Compound	Symmetry	Functional	Result
Cu3Ga	Pm-3m	r2SCAN meta-GGA	ρ 8.91 g cm⁻³; E_hull (compound itself excluded from the hull) 10 meV atom⁻¹; E_coh 3.73 eV atom⁻¹; density of states at the Fermi level 0.28 per eV per atom
orthorhombic TaRhP	Pnma, No. 62	r2SCAN meta-GGA	average volume per atom 14.1 Å^3/atom
orthorhombic potassium hexafluoroiodate	Cmcm, No. 63	DFT (PBE)	average volume per atom 30.0 Å^3/atom
Lu2Te3	R-3m	HSE06+D3	calculated energy gap 1.20 eV